Computed values

With PBEsol, we obtain for helium interstitial migration in rhombohedral lanthanum aluminate (path: the lowest for long-range travel, charge 0) (remark: not checked against measurements) a barrier height for migration of 0.85 eV.
With RPBE on r²SCAN geometries, we obtain for vacancy-mediated migration of indium in trigonal Al₃Ni₂ (space group P3̄m1) (occupying the Al lattice site, associated with a missing Al atom) (remark: not checked against measurements; an upper bound; activation energies built on it missed their lab check) a barrier to migration parallel to the (001) plane of 1.04 eV, an Em (3D), upper bound of 1.44 eV and a maximum saddle-point energy of the dopant-moving jumps, with the lowest dopant–vacancy pair as zero of 0.47 eV.
With HSE06, we obtain for diffusion of the pair of substitutional As and a vacancy on Si sites along the Σ3 (112)[1-10] symmetric tilt grain boundary in diamond-cubic Si (charge 0) (remark: not checked against measurements) an activation energy for migration along [11̄0] of 2.07 eV, an activation energy for migration along [111̄] of 2.36 eV, a minimum migration barrier over directions, relative to the bulk value of 0.90 eV and a migration barrier in the easiest direction minus the bulk's, plus the segregation energy of 0.06 eV.
With optB86b-vdW on r²SCAN geometries, we obtain for vacancy-mediated migration of magnesium in hexagonal titanium diboride (TiB₂) (space group P6/mmm) (occupying the Ti lattice site, associated with a missing Ti atom) (remark: not checked against measurements; activation energies built on it missed their lab check) a barrier to migration parallel to the (001) plane of 5.58 eV, an Em (3D), upper bound of 8.54 eV and a maximum saddle-point energy of the dopant-moving jumps, with the lowest dopant–vacancy pair as zero of 2.69 eV.
Calculations on diffusion of the interstitial H along the (011) twin boundary in C54 TiSi2 (with a the shortest axis and c the longest) with RPBE (remark: not checked against measurements) yield an activation energy for migration along [100] of 0.86 eV, an activation energy for migration along [011̄] of 0.77 eV, a minimum migration barrier over directions, relative to the bulk value of 0.38 eV and a migration barrier in the easiest direction minus the bulk's, plus the segregation energy of -0.05 eV.
Calculations on Re migration by the vacancy mechanism in MoC (space group P-6m2) (on Mo's site, paired with a vacancy of Mo) with r2SCAN (remark: not checked against measurements; a structure wasn't relaxed in its final electronic state; activation energies built on it missed their lab check) yield an Em along [001] of 3.32 eV, an Em (3D), upper bound of 4.05 eV and a maximum saddle-point energy of the dopant-moving jumps, with the lowest dopant–vacancy pair as zero of 3.32 eV.
Calculations on diffusion of the pair of substitutional B and a vacancy on Si sites in bulk C11b MoSi2 with r2SCAN (remark: not checked against measurements) yield a migration energy (Em) of 0.61 eV.
Calculations on beryllium interstitial migration in cubic titanium carbide (TiC) (space group Fm3̄m) with PBEsol on r²SCAN geometries (remark: not checked against measurements) yield a migration energy for three-dimensional diffusion of 2.09 eV and a dissolution energy of Be at the rate-limiting saddle point (reference: bulk beryllium) of 4.45 eV.
With PBEsol on r²SCAN geometries, we obtain for tin interstitial migration in cubic tungsten mononitride (WN) (space group Pm3̄m) (remark: not checked against measurements; a lower path may be missing) a migration energy for three-dimensional diffusion of 5.62 eV and a dissolution energy of Sn at the rate-limiting saddle point (reference: bulk tin) of 10.02 eV.
Calculations on vacancy-mediated migration of potassium in cubic niobium (Nb) (space group Im3̄m) (occupying the Nb lattice site, associated with a missing Nb atom) with PBEsol on r²SCAN geometries (remark: not checked against measurements) yield a migration energy for three-dimensional diffusion of 1.43 eV, a maximum saddle-point energy of the dopant-moving jumps, with the lowest dopant–vacancy pair as zero of 1.43 eV and a vacancy–solute binding energy, positive for attraction of 1.53 eV.
With optB86b-vdW on r²SCAN geometries, we obtain for manganese interstitial migration in hexagonal molybdenum phosphide (MoP) (space group P6̄m2) (remark: not checked against measurements) an Em along [001] of 1.23 eV, a migration energy for three-dimensional diffusion of 2.52 eV and a dissolution energy of Mn at the rate-limiting saddle point (reference: bulk manganese) of 4.97 eV.
Calculations on vacancy-mediated migration of rhodium in cubic TiRu (space group Pm3̄m) (begun from Rh on an Ti site and an Ti vacancy, lowest pair configuration with Rh relocated to an Ru site) with optB86b-vdW on r²SCAN geometries (remark: not checked against measurements; an upper bound; activation energies built on it missed their lab check) yield a migration energy for three-dimensional diffusion of 2.45 eV and a maximum saddle-point energy of the dopant-moving jumps, with the lowest dopant–vacancy pair as zero of 0.94 eV.
Calculations on diffusion of the interstitial N along the coincidence interface of Si-terminated NiSi2(111) with Si-terminated 3C-SiC(111) (9:13 lattice match, 13.9° rotation, strains of 2.9% and 2.9% in SiC) with RPBE (remark: the same calculation in r2SCAN missed its lab check; an idealized interface) yield an activation energy for migration along [1̄01] of 1.70 eV, an activation energy for migration along [12̄1] of 1.70 eV, a minimum migration barrier over directions, relative to the bulk value of 1.37 eV and a migration barrier in the easiest direction minus the bulk's, plus the segregation energy of -0.46 eV.
Calculations on diffusion of the O self-interstitial in bulk corundum Al2O3 (charge state 0) with DD-PBE0 (remark: the same calculation in r2SCAN missed its lab check) yield a migration energy (Em) of 1.66 eV.
Calculations on vacancy-mediated migration of potassium in hexagonal tantalum diboride (TaB₂) (space group P6/mmm) (occupying the Ta lattice site, associated with a missing Ta atom) with r2SCAN (remark: not checked against measurements; the ideal crystal is unstable in this method; activation energies built on it missed their lab check) yield a barrier to migration parallel to the (001) plane of 6.43 eV, an Em (3D), upper bound of 9.07 eV and a maximum saddle-point energy of the dopant-moving jumps, with the lowest dopant–vacancy pair as zero of 3.65 eV.
Calculations on Pd migration by the vacancy mechanism in Pt (space group Fm-3m) (path: the lowest for long-range travel, on Pt's site, paired with a vacancy of Pt) with PBEsol yield a barrier height for migration of 1.36 eV.